| compound | symmetry | functional | remark | ΔE_mix vs. P4/mmm MgY2ScN and P4/mmm ZnY2ScN [meV atom⁻¹] |
|---|---|---|---|---|
| Sc2Y4ZnMgN2 | #139 | DFT (PBEsol) | doubtful: the cell and its end members may not have kept one structure | 8.659 |